r2SCAN+rVV10 gives WS2 monolayer/CoSi2(111) a work per unit area to rigidly separate the interface of 0.361 J m-2, an equilibrium interlayer distance deq of 3.19 Å, a WF of the contact of 5.23 eV and a ΔE_vac on adding the sheet of -0.106 eV.
r2SCAN+rVV10 gives Cmcm ZrSi2(001) on P-3m1 HfSe2(0001) (remark: this method failed a lab check: work of separation) a separation work of 0.503 J m-2.
r2SCAN+rVV10 gives PdAs2(110) on top of Ag2O(110) a minimum atom–atom distance between film and substrate of 1.73 Å and an interface dipole of 0.332 eV.
r2SCAN+rVV10 gives Ca(111) on top of LaYO3(110) (remark: this method failed a lab check: work of separation) a separation work of 1.07 J m-2.